AgPtMg2 (Fm-3m, no. 225) was studied in PET-OMAD-S (machine-learned potential), where its incompressibility equals 93 GPa.
Zn2MgS2Se (I-4m2, no. 119) was studied in PET-OMAD-S+D3(BJ) (machine-learned potential), where its incompressibility equals 69 GPa.